Ta6Mo5Si [Immm]; DFT (r2SCAN); interband ε$_{2}$ averaged over 800–2500 nm 47
monoclinic BCoTa [P2$_{1}$/m, monoclinic]; DFT (r2SCAN); maximum sphere-projected spin moment 1.03 μ_B